DFT results

Formula	Case	Method	Remark	Segregation energy from its most stable site in bulk Cu (negative if bound) [eV]
S impurity at an interstitial site in the Σ75 asymmetric GB of fcc Cu, θ = 52.2°, (3 -4 0)/(2 -11 10)	site ranked 21 of 62 from the most stable by a learned potential, 1.04 solute atoms per nm²	DFT-PBEsol	not checked against measurements; the solute changed the boundary's structure	-0.48